Calculated properties

Q: What does HSE06 hybrid DFT give for Tl2PbBr4 (space group C2/m) (-1.2% uniaxial strain along [100])?
A: The lattice parameter a is 14.79 Å, the b lattice parameter is 4.409 Å, the c lattice constant is 9.427 Å, the ρ is 5.835 g cm⁻³, the mean nearest-neighbour (NN) spacing is 3.115 Å and the shortest Br nearest-neighbour distance is 3.001 Å.

Q: What does r2SCAN meta-GGA give for Ti5Pb3 (space group P63/mcm) (+1.2% uniaxial strain along [0001])?
A: The lattice parameter a is 8.157 Å, the c lattice constant is 5.594 Å, the ρ is 8.871 g cm⁻³, the mean nearest-neighbour (NN) spacing is 2.786 Å, the shortest Pb nearest-neighbour distance is 2.782 Å and the longest Pb bond length in the first coordination shell is 3.326 Å.